Al [Fm-3m], In on Al's site next to a vacancy of Al, in the lowest form on its migration path by PBEsol (remark: this method missed its lab check) -> relaxation volume 3.8 Å3
surface of amorphous InGaZnO<sub>4</sub>, initially clean, on which O atoms at an areal density of 7.7 nm⁻² have each been replaced with 2 Cl, reaction O(surface) + 2 HCl(g) → 2 Cl(surface) + H2O(g), periodic surface cell, 1.16 nm² in area by r2SCAN+rVV10 (remark: not checked against measurements; a rebuilt layer, which a real surface needn't reach; one patch of a glass that a learned potential made) -> avg. reaction energy, zero to current coverage -1.84 eV, mean reaction energy between 6.0 nm⁻² and this coverage -1.14 eV
SiI<sub>3</sub>OC(CH<sub>3</sub>)(CHC(CH<sub>3</sub>)(O)) on NiSi<sub>2</sub>(111) terminated by silicon by optB88-vdW//rev-vdW-DF2 (remark: the same calculation in rev-vdW-DF2 missed its lab check on binding energies; a lower, chelated state may have been missed) -> G<sub>ads</sub> (harmonic), 10 Pa, 200 °C -0.59 eV, G<sub>ads</sub> (harmonic), 10 Pa, 300 °C -0.26 eV, G<sub>ads</sub> (harmonic), 10 Pa, 400 °C 0.06 eV
Σ77 (8-23)[11-2] symmetric tilt grain boundary in CsCl-type NiAl by PBEsol (remark: not checked against measurements) -> ideal work of separation 3.84 J/m²
reaction Ru(PhEt)(chd)* → Ru(cyclo[CH2CHCHCHCHCH])(PhEt)* + H* on Ru(0001) precovered with 3.8 NH per nm², 1.59 nm² cell, PhEt: ethylbenzene, chd: 1,3-cyclohexadiene by r2SCAN+rVV10//rev-vdW-DF2 (remark: the same calculation in rev-vdW-DF2 missed its lab check on clean surfaces' barriers; any barrier to entering the layer is left out) -> transition-state level on the energy profile, with the gas-phase reactant as zero -0.54 eV
gaseous Mo(CO)2(NO), name: dicarbonyl(nitrosyl)molybdenum by ωB97X-D3(BJ) -> highest Hirshfeld spin population on one carbonyl ligand 0.17, Hirshfeld spin population on the nitrosyl ligand 0.47
gaseous As(OEt), name: ethoxoarsenic by ωB97M-V//ωB97X-D3(BJ) -> As 4p contribution to the orbital occupied by the extra electron at the optimized anion geometry 94 %, r<sub>rms</sub> of the extra electron's orbital in the relaxed anion 1.9 Å
the reaction CHCHCHCH(CH)O* → CHCHCHCH(C)O* + H* on Mo(111) by RPBE//rev-vdW-DF2 (remark: not checked against measurements) -> reaction energy relative to isolated adsorbed species, without coadsorbate interactions -0.69 eV
beta-silicon nitride, silicon-hydrogen pair (Si<sub>N</sub>–H<sub>i</sub>), charge +1, spin 1/2, on the N site with 3 Si at a mean 1.74 Å, about Cs symmetry, nucleus: N with 3 Si at 1.75 to 1.77 Å, 2.57 Å from the atom with the most spin, mean of 2 alike by DD-PBE0 on HSE06 geometries (remark: this charge is never the stable one) -> ¹⁴N isotropic hyperfine coupling constant 26.8 MHz, ¹⁴N anisotropic hyperfine constant b (A∥ = a + 2b) 6.42 MHz, C<sub>Q</sub>(¹⁴N) -1.87 MHz, Voronoi atomic spin population ρ 0.123 electrons
ferroelectric orthorhombic hafnium oxide, aluminum dopant on a hafnium site, charge +1, spin 1, about C1 symmetry, nucleus: O with 3 Hf at 2.02 to 2.20 Å, 2.65 Å from the atom with the most spin by r2SCAN on HSE06 geometries (remark: a lower, rearranged state exists; the electron may be partly the host's own; in a test radical the isotropic part was over 25% off the all-electron value) -> isotropic hyperfine interaction with the oxygen-17 nucleus -6.06 MHz, ¹⁷O anisotropic HFCC A<sub>aniso</sub> (A∥ = A<sub>iso</sub> + 2A_aniso) -6.15 MHz
reaction in water with H<sub>2</sub>O and Sn(OH)<sub>2</sub>(CH<sub>3</sub>)(OSn(OH)<sub>3</sub>) as reactants and Sn(OH)<sub>3</sub>(CH<sub>3</sub>) and Sn(OH)<sub>4</sub> as products, 1 M in pure H2O, no dissociation, no explicit solvent waters by r2SCAN-D4/SMD//B3LYP-D4 (remark: checked against only a few measurements) -> Gibbs free energy change for the reaction at 25 °C -4.8 kJ/mol
zinc oxide, antimony dopant on a zinc site, defect charge +3, concentration 1e20 cm⁻³, carrier-phonon scattering not included by PBEsol (partly with r2SCAN force constants) + T-matrix and Boltzmann transport (remark: the same calculation in r2SCAN missed its lab check on dopants that give free carriers; the defect's scattering is probably a little low; the change in the bonds probably reaches beyond the atoms calculated; the longest shear waves are probably too slow) -> mean phonon relaxation rate due to defect scattering at 0.5 THz 0.70 ns⁻¹, mean phonon relaxation rate due to defect scattering at 1 THz 15 ns⁻¹
Al/Rh-terminated RhAl(110) with adsorbed Al(CH<sub>3</sub>)<sub>2</sub>F by RPBE//rev-vdW-DF2 (remark: the same calculation in rev-vdW-DF2 missed its lab check on binding energies) -> G<sub>ads</sub> (harmonic), 10 Pa, 200 °C 0.69 eV, G<sub>ads</sub> (harmonic), 10 Pa, 300 °C 0.97 eV, G<sub>ads</sub> (harmonic), 10 Pa, 400 °C 1.25 eV
cobalt monosilicide [P2<sub>1</sub>3, No. 198], (201) slab, outer planes as cut: Si/Si/Co/Co at depths of 0.0/0.3/0.4/0.6 Å by RPBE//rev-vdW-DF2 (remark: not checked against measurements) -> surface formation energy 2.35 J/m²
Pt [Fm-3m], solute Cu on the (111) surface, unreconstructed, with the B step (close-packed, with a triangular microfacet), on the vicinal (332) surface with terraces 12.8 Å wide, one Cu per 8.3 Å of step, with Cu in place of a step-edge Pt atom by PBEsol (remark: converged only to about 0.04 eV) -> change in work function (Φ − Φ<sub>clean</sub>) -0.07 eV
single W adatom on a pseudomorphic two-layer Mo film on W(110) by PBEsol (remark: not checked against measurements; the added element's arrangement is assumed) -> lowest hopping diffusion barrier 0.749 eV